a calculation of effective masses (r2SCAN on HSE06's structure, without spin-orbit coupling) predicts that double perovskite Ba2CaTeO6 has a mean hole effective mass m_h* of 2.49 m_e, an electron density-of-states effective mass of 0.48 m_e, an effective electron mass m_n* in the direction of lowest mass of 0.49 m_e, a m*_e along the heaviest axis of 0.49 m_e, a vertical energy gap from the conduction band edge to the next band up of 1.03 eV and a hole density-of-states effective mass of 7.91 m_e.
r2SCAN+rVV10, averaged at 300 K predicts that CuMg2IBr4 in P2_1/m has a mean hole effective mass m_h* of 1.04 m_e.